Calculated properties

a-Be0.6Sr0.4O/single-layer MoTe2 was studied in r2SCAN with hybrid band edges (remark: a learned potential made the glass; this method failed its lab check), where its conduction band lineup (Be0.6Sr0.4O measured from MoTe2) equals 3.30 eV and its valence band lineup (MoTe2 measured from Be0.6Sr0.4O) equals 1.53 eV.
Within r2SCAN with HSE06 band edges, YIr on a BeTe(001) substrate (remark: this method failed its lab check) is found to have a Schottky barrier Φ_n of 1.37 eV and a Schottky barrier Φ_p of 1.04 eV.
Within r2SCAN with HSE06 band edges, LaPd3 on a β-Ga2O3(001) substrate (remark: this method failed its lab check) is found to have a Schottky barrier Φ_n of 0.37 eV and a Schottky barrier Φ_p of 3.82 eV.
Within r2SCAN+rVV10 with HSE06 band edges, the Y(0001)/single-layer SnS contact (remark: the sheet didn't stay whole; this method failed a lab check: a barrier's change between two contacts, against spectra) is found to have a Schottky barrier Φ_n of 0.817 eV and a Schottky barrier Φ_p of 1.321 eV.